With ωB97M-V/SMD//B3LYP-D4, we obtain for the second intermediate in the aqueous cleavage of the Si-N bond of Si(NHSiH3)3-NH2 (a cluster model of silicon nitride) by water (helped by ethylenediamine) (3 further explicit waters, etchant at 1 mol/L, associative path; at this point: adduct) a Wiberg bond index of the Si–N bond to the leaving group of 0.35, an IAO atomic charge at the Si centre of 1.70 e, an IAO-derived partial atomic charge on the N being displaced of -0.76 e and a Wiberg index of the Si–O bond just formed of 0.61. Calculations on the second intermediate in the aqueous cleavage of the Si-N bond of Si(NH2)2F-NHSiH3 (a cluster model of silicon nitride) by water (helped by HF) (3 further explicit waters, etchant at 1 mol/L, associative path; at this point: adduct) with ωB97M-V/SMD//B3LYP-D4 yield a Wiberg bond index of the Si–N bond to the leaving group of 0.76, an IAO atomic charge at the Si centre of 1.81 e, an IAO-derived partial atomic charge on the N being displaced of -1.19 e and a Wiberg index of the Si–O bond just formed of 0.67. With ωB97M-V/SMD//B3LYP-D4, we obtain for the second intermediate in the aqueous cleavage of the Si-N bond of Si(NH2)3-NH2 (a cluster model of silicon nitride) by HF with HCl (3 further explicit waters, etchant at 1 mol/L, its parts already together, associative path; at this point: adduct) a Wiberg bond index of the Si–N bond to the leaving group of 0.47, an IAO atomic charge at the Si centre of 1.78 e, an IAO-derived partial atomic charge on the N being displaced of -0.77 e and a Wiberg index of the Si–F bond just formed of 0.55. Calculations on the first transition state in the aqueous cleavage of the Si-N bond of SiF3-NHSiH3 (a cluster model of silicon nitride) by HF2⁻ (3 further explicit waters, etchant at 1 mol/L, associative path; at this point: Si-F forms) with ωB97M-V/SMD//B3LYP-D4 (remark: the vibrations don't confirm a saddle) yield a Wiberg bond index of the Si–N bond to the leaving group of 0.86, an IAO atomic charge at the Si centre of 2.07 e and an IAO-derived partial atomic charge on the N being displaced of -1.22 e. Calculations on the sixth transition state in the aqueous cleavage of the Si-N bond of Si(NH2)F2-NH2 (a cluster model of silicon nitride) by F⁻ (3 further explicit waters, etchant at 1 mol/L, associative path; at this point: H transfer) with ωB97M-V/SMD//B3LYP-D4 yield a Wiberg bond index of the Si–N bond to the leaving group of 0.41, an IAO atomic charge at the Si centre of 1.91 e and an IAO-derived partial atomic charge on the N being displaced of -0.77 e. Calculations on the second intermediate in the aqueous cleavage of the Si-N bond of Si(NHSiH3)3-NH2 (a cluster model of silicon nitride) by water (helped by acetic acid) (3 further explicit waters, etchant at 1 mol/L, associative path; at this point: adduct) with ωB97M-V/SMD//B3LYP-D4 yield a Wiberg bond index of the Si–N bond to the leaving group of 0.35, an IAO atomic charge at the Si centre of 1.72 e, an IAO-derived partial atomic charge on the N being displaced of -0.77 e and a Wiberg index of the Si–O bond just formed of 0.68. With ωB97M-V/SMD//B3LYP-D4, we obtain for aqueous Si(OSiH3)2(NH2)-NHSiH3 (before any attack on the bond shown by the dash) a Wiberg bond index of the Si–N bond to the leaving group of 0.78, an IAO atomic charge at the Si centre of 1.84 e, an IAO-derived partial atomic charge on the N being displaced of -1.20 e, a HOMO energy level (E_HOMO) of -9.885 eV and an energy of the lowest unoccupied molecular orbital (which may be diffuse) of 0.832 eV. With ωB97M-V/SMD//B3LYP-D4, we obtain for the second transition state in the aqueous cleavage of the Si-N bond of Si(OH)2F-NHSiH3 (a cluster model of silicon nitride) by HF with H3O⁺ (3 further explicit waters, etchant at 1 mol/L, its parts already together, associative path; at this point: Si-N breaks) a Wiberg bond index of the Si–N bond to the leaving group of 0.12, an IAO atomic charge at the Si centre of 2.03 e and an IAO-derived partial atomic charge on the N being displaced of -1.00 e. Calculations on the first intermediate (IM1) in the aqueous reaction of the HF₂⁻ ion with Si(NHSiH₃)₂(OH)-NHSiH₃ (silicon nitride cluster model, Si-N cleavage) (3 further explicit waters, etchant at 1 mol/L, associative path; at this point: adduct) with ωB97M-V/SMD//B3LYP-D4 yield a Wiberg bond index of the Si–N bond to the leaving group of 0.74, an IAO atomic charge at the Si centre of 1.76 e, an IAO-derived partial atomic charge on the N being displaced of -1.17 e and a Wiberg index of the Si–F bond just formed of 0.40. With ωB97M-V/SMD//B3LYP-D4, we obtain for intermediate 2 of the Si(NHSiH₃)₂(OH)-NHSiH₃ + H₃PO₄ reaction (Si–N cleavage, aqueous, silicon nitride cluster model) (3 further explicit waters, etchant at 1 mol/L, associative path; at this point: adduct) a Wiberg bond index of the Si–N bond to the leaving group of 0.45, an IAO atomic charge at the Si centre of 1.78 e and an IAO-derived partial atomic charge on the N being displaced of -0.94 e. With ωB97M-V/SMD//B3LYP-D4, we obtain for the first transition state in the aqueous cleavage of the Si-N bond of SiF3-NHSi(OH)3 (a cluster model of silicon nitride) by HF2⁻ (3 further explicit waters, etchant at 1 mol/L, associative path; at this point: Si-F forms and H transfer) (remark: the vibrations don't confirm a saddle) a Wiberg bond index of the Si–N bond to the leaving group of 0.86, an IAO atomic charge at the Si centre of 2.07 e and an IAO-derived partial atomic charge on the N being displaced of -1.25 e. Calculations on the third transition state in the aqueous cleavage of the Si-N bond of Si(NH2)2-NH in the ring Si(NH2)2NH(SiH2NH) (a cluster model of silicon nitride) by water (helped by H3PO4) (3 further explicit waters, etchant at 1 mol/L, associative path; at this point: 2 H transfers) with ωB97M-V/SMD//B3LYP-D4 yield a Wiberg bond index of the Si–N bond to the leaving group of 0.41, an IAO atomic charge at the Si centre of 1.76 e and an IAO-derived partial atomic charge on the N being displaced of -0.96 e. With ωB97M-V/SMD//B3LYP-D4, we obtain for the first intermediate (IM1) in the aqueous reaction of the HF₂⁻ ion with Si(NH₂)₂F-NHSiH₃ (silicon nitride cluster model, Si-N cleavage) (2 further explicit waters, etchant at 1 mol/L, associative path; at this point: adduct) a Wiberg bond index of the Si–N bond to the leaving group of 0.72, an IAO atomic charge at the Si centre of 1.83 e and an IAO-derived partial atomic charge on the N being displaced of -1.19 e. Calculations on the first transition state in the aqueous cleavage of the Si-N bond of Si(NH2)3-NH2 (a cluster model of silicon nitride) by HF with HCl (3 further explicit waters, etchant at 1 mol/L, its parts already together, associative path; at this point: Si-F forms) with ωB97M-V/SMD//B3LYP-D4 yield a Wiberg bond index of the Si–N bond to the leaving group of 0.86, an IAO atomic charge at the Si centre of 1.79 e, an IAO-derived partial atomic charge on the N being displaced of -1.05 e and a Wiberg bond index (WBI) for the incipient Si–F bond of 0.13. With ωB97M-V/SMD//B3LYP-D4, we obtain for the fourth transition state in the aqueous cleavage of the Si-N bond of Si(NH2)F2-NH2 (a cluster model of silicon nitride) by H3PO4 (3 further explicit waters, etchant at 1 mol/L, associative path; at this point: Si-O forms) a Wiberg bond index of the Si–N bond to the leaving group of 0.52, an IAO atomic charge at the Si centre of 1.96 e, an IAO-derived partial atomic charge on the N being displaced of -0.77 e and a Wiberg bond index (WBI) for the incipient Si–O bond of 0.07. With ωB97M-V/SMD//B3LYP-D4, we obtain for the fourth intermediate in the aqueous cleavage of the Si-N bond of Si(NH2)2F-NHSiH3 (a cluster model of silicon nitride) by H3PO4 (6 further explicit waters, etchant at 1 mol/L, associative path; at this point: adduct) a Wiberg bond index of the Si–N bond to the leaving group of 0.49, an IAO atomic charge at the Si centre of 1.80 e and an IAO-derived partial atomic charge on the N being displaced of -0.93 e. With ωB97M-V/SMD//B3LYP-D4, we obtain for the third saddle point on the path by which H₂SO₄ cleaves the Si–N bond of the silicon nitride model compound SiF₃-N(SiH₃)₂ in water (3 further explicit waters, etchant at 1 mol/L, its parts already together, associative path; at this point: H transfer) a Wiberg bond index of the Si–N bond to the leaving group of 0.54, an IAO atomic charge at the Si centre of 2.00 e and an IAO-derived partial atomic charge on the N being displaced of -1.12 e. Calculations on the first transition state in the aqueous cleavage of the Si-N bond of Si(NH2)2(OH)-NHSiH3 (a cluster model of silicon nitride) by HF (3 further explicit waters, etchant at 1 mol/L, associative path; at this point: Si-O forms) with ωB97M-V/SMD//B3LYP-D4 yield a Wiberg bond index of the Si–N bond to the leaving group of 0.77, an IAO atomic charge at the Si centre of 1.78 e, an IAO-derived partial atomic charge on the N being displaced of -1.20 e and a Wiberg bond index (WBI) for the incipient Si–O bond of 0.19. With ωB97M-V/SMD//B3LYP-D4, we obtain for the fourth transition state in the aqueous cleavage of the Si-N bond of Si(NH2)2(OH)-NHSiH3 (a cluster model of silicon nitride) by water (helped by H2PO4⁻) (3 further explicit waters, etchant at 1 mol/L, associative path; at this point: H transfer) a Wiberg bond index of the Si–N bond to the leaving group of 0.66, an IAO atomic charge at the Si centre of 1.75 e and an IAO-derived partial atomic charge on the N being displaced of -1.19 e. With ωB97M-V/SMD//B3LYP-D4, we obtain for the second transition state in the aqueous cleavage of the Si-N bond of Si(OH)3-NH2 (a cluster model of silicon nitride) by F⁻ with NH4⁺ (3 further explicit waters, etchant at 1 mol/L, its parts already together, associative path; at this point: Si-N breaks) a Wiberg bond index of the Si–N bond to the leaving group of 0.13, an IAO atomic charge at the Si centre of 1.95 e and an IAO-derived partial atomic charge on the N being displaced of -0.84 e. Calculations on the second intermediate in the aqueous cleavage of the Si-N bond of Si(NHSiH3)(OH)2-NHSiH3 (a cluster model of silicon nitride) by acid hydrolysis with H3O⁺ (3 further explicit waters, etchant at 1 mol/L, associative path; at this point: adduct) with ωB97M-V/SMD//B3LYP-D4 yield a Wiberg bond index of the Si–N bond to the leaving group of 0.69, an IAO atomic charge at the Si centre of 1.80 e and an IAO-derived partial atomic charge on the N being displaced of -1.15 e. With ωB97M-V/SMD//B3LYP-D4, we obtain for the fourth intermediate in the aqueous cleavage of the Si-N bond of Si(NH2)3-NHSi(OH)3 (a cluster model of silicon nitride) by acid hydrolysis with H3O⁺ (3 further explicit waters, etchant at 1 mol/L, associative path; at this point: adduct) a Wiberg bond index of the Si–N bond to the leaving group of 0.55, an IAO atomic charge at the Si centre of 1.75 e, an IAO-derived partial atomic charge on the N being displaced of -0.98 e and a Wiberg index of the Si–O bond just formed of 0.76. Calculations on the fourth intermediate in the aqueous cleavage of the Si-N bond of Si(NH2)2F-NHSiH3 (a cluster model of silicon nitride) by H2SO4 (3 further explicit waters, etchant at 1 mol/L, its parts already together, associative path; at this point: adduct) with ωB97M-V/SMD//B3LYP-D4 yield a Wiberg bond index of the Si–N bond to the leaving group of 0.68, an IAO atomic charge at the Si centre of 1.79 e and an IAO-derived partial atomic charge on the N being displaced of -1.19 e. With ωB97M-V/SMD//B3LYP-D4, we obtain for the second intermediate (IM2) in the aqueous-phase, H₂SO₄-promoted hydrolysis of the Si-N bond of silicon nitride modeled as the cluster Si(NH₂)₂(OH)-NHSiH₃ (3 further explicit waters, etchant at 1 mol/L, its parts already together, associative path; at this point: adduct) a Wiberg bond index of the Si–N bond to the leaving group of 0.77, an IAO atomic charge at the Si centre of 1.79 e and an IAO-derived partial atomic charge on the N being displaced of -1.20 e.